Computed values

According to r2SCAN+rVV10, one HF molecule in amorphous phase of As$_2$Se$_3$ (single-cell bottleneck, center-to-nearest-atom distance 2.24 Å in the pristine glass, closest approach 2.04 Å between H and Se, evaluated at the transition state) (remark: a learned potential made the glass; a lower path may be missing) has a molecular Bader charge of -0.12 e, an internuclear distance of the molecule's bond of 0.971 Å, a largest shift in position of a host atom of 0.78 Å and a ΔE$_{strain}$ of the amorphous host of 0.44 eV.

According to r2SCAN+rVV10, one CO2 molecule in amorphous phase of TiSi$_2$O$_6$ (static geometry at the minimum-energy site of one simulation cell, centre 2.92 Å from the closest atom of the guest-free glass, closest contact O···O = 2.80 Å) (remark: a learned potential made the glass; for the intact gas, which may also react with the glass) has a molecular Bader charge of -0.02 e, an internuclear distance of the longest bond in the molecule of 1.172 Å, a largest shift in position of a host atom of 0.10 Å and a ΔE$_{strain}$ of the amorphous host of 0.02 eV.